DFT results

MgHg4Se4Te (I-4m2), +3.6% biaxial strain in the (001) plane | r2SCAN+D3(BJ) | energy relative to the unstrained cell 7.941 meV/atom | mean in-plane stress, positive in tension 1.150 GPa
PdCu4Sn (F-43m) | GGA-PBEsol | density of states within about 0.2 eV of the Fermi level 0.484 states/eV per atom
Ge$_{2}$BiSbSe$_{5}$ (No. 8), -0.5% uniaxial strain parallel to [100] | GGA-PBEsol | energy relative to the unstrained cell 0.127 meV/atom | uniaxial stress, positive in tension -0.315 GPa
WTiSe$_{3}$Te (No. 156), under biaxial strain of -4.5% in the (0001) plane | r2SCAN+D3(BJ) | volume 20.9 Å³/atom
NbCoPd (No. 44) | r2SCAN+rVV10 | volume 14.2 Å³/atom
ZrTaSi (No. 129) | r²SCAN | volume 18.2 Å³/atom
In4SSeTe4 (Pm) | rev-vdW-DF2 (remark: doubtful: it includes the strain energy of another functional's geometry) | formation energy -0.31 eV/atom
ordered Mg$_{0.5}$Zn$_{0.5}$Se (No. 156), at a pressure of 3 GPa | PET-MAD-S 1.6 (machine-learned potential) | volume 23.3 Å³/atom
CdB2GeO6 (R-3) | r²SCAN | volume 9.7 Å³/atom
B2 VRu (Pm-3m) | RPA@PBEsol (remark: doubtful: it includes the strain energy of another functional's geometry) | formation energy -0.29 eV/atom
ordered Hf$_{1.5}$Zr$_{0.5}$Sn (No. 115), under biaxial strain of -1.5% in the (001) plane | PET-OMat-S (machine-learned potential) | energy relative to the unstrained cell 2.316 meV/atom | mean in-plane stress, positive in tension -1.131 GPa
ordered Na$_{1.5}$Li$_{0.5}$Te (No. 115) | BEEF-vdW | formation energy -0.95 eV/atom
Ca3MgCu2 (P4/mmm), -0.5% biaxial strain in the (100) plane | PET-OMat-S (machine-learned potential) (remark: without LO-TO splitting) | highest zone-center phonon 199 cm-1
In$_{3}$As$_{2}$Sb (No. 44) | GGA-PBEsol | formation energy -0.14 eV/atom
MgZn$_{4}$S$_{4}$Se (No. 160) | GGA-PBEsol | elastic constant C13 42.53 GPa | elastic constant C33 132.4 GPa | elastic constant C44 21.52 GPa | Poisson's ratio (Hill average) 0.325 | longitudinal speed of sound in a polycrystal 5.177 km/s | transverse speed of sound in a polycrystal 2.639 km/s
TiIrSi2 (Pmc21) | HSE03 | density of states within about 0.2 eV of the Fermi level 0.467 states/eV per atom
Y$_{2}$Mn$_{2}$CoCuGe$_{4}$ (No. 21) | GGA-PBEsol | bulk modulus 103 GPa
ScZnGaGe (No. 47) | MACE-MPA-0 (machine-learned potential) (remark: without LO-TO splitting) | highest zone-center phonon 245 cm-1
TiHf$_{4}$AlC$_{2}$ (No. 187) | PBEsol+DMFT | largest lasting moment of a d shell in the paramagnet 0.156 μB | largest instantaneous moment of a d shell 1.675 μB | mass enhancement of the quasiparticles 1.083
Ni$_{2}$Si (No. 225), using the Ir$_{2}$Si cell parameters | LDA | density of states within about 0.2 eV of the Fermi level 0.799 states/eV per atom | mean Fermi velocity 4.069 10⁵ m/s | largest spin moment on one atom 0.000 μB
TiRu2P2 (I4/mmm) | HSE | density of states within about 0.2 eV of the Fermi level 0.397 states/eV per atom
Ba$_{2}$CoSi (No. 160) | r²SCAN | volume 33.4 Å³/atom
Cs$_{4}$ZnP$_{2}$ (No. 166), under biaxial strain of -1.6% in the (0001) plane | r²SCAN | lattice constant a 6.076 Å | lattice constant c 27.65 Å | density 3.713 g/cm³ | mean distance to the nearest neighbour 3.005 Å | shortest distance from Cs to its first shell of neighbours 3.557 Å | longest distance from Cs to its first shell of neighbours 3.729 Å
La$_{2}$Ag$_{2}$O$_{5}$ (No. 12), under biaxial strain of -3% in the (100) plane | r²SCAN (remark: doubtful) | energy relative to the unstrained cell 19.33 meV/atom
CaSiN$_{2}$ (No. 122) | GGA-PBEsol | static dielectric constant 14.9
CsInC$_{2}$S$_{6}$ (No. 148) | LDA (remark: doubtful) | mean electronic relative permittivity 5.586 | long-wavelength refractive index (mean over directions) 2.364
GaB4P4Sb (I-4) | r²SCAN | lowest optical phonon at the zone centre (negative if imaginary) 172.6 cm⁻¹ | mean lattice thermal conductivity at 300 K 85.73 W/(m K) | lattice thermal conductivity across the c axis at 300 K 82.27 W/(m K) | lattice thermal conductivity along the c axis at 300 K 92.66 W/(m K) | mean lattice thermal conductivity at 300 K with a single isotope of each element 91.11 W/(m K)
LiCuInAlS$_{4}$ (No. 82) | AM05 | calculated band gap 1.47 eV
BaPt2Au3 (Cmmm) | r²SCAN | density 14.79 g/cm³ | mean distance to the nearest neighbour 2.841 Å | lattice constant a 5.650 Å | lattice constant b 9.922 Å | lattice constant c 4.479 Å | mean distance from Pt to its 6 nearest neighbours 2.773 Å
ordered Ba$_{0.25}$Ca$_{0.75}$O (No. 123) | GGA-PBEsol | lowest optical phonon at the zone centre (negative if imaginary) -222.5 cm⁻¹ | mean electronic relative permittivity 3.988 | long-wavelength refractive index (mean over directions) 1.997
Al$_{3}$BN$_{3}$P (No. 156), using the Ga$_{3}$BN$_{3}$P cell parameters | GGA-PBEsol | lowest optical phonon at the zone centre (negative if imaginary) 137.4 cm⁻¹
Y$_{3}$Te$_{2}$Se (No. 164) | PET-OMat-S (machine-learned potential) | lowest optical phonon at the zone centre (negative if imaginary) 83.16 cm⁻¹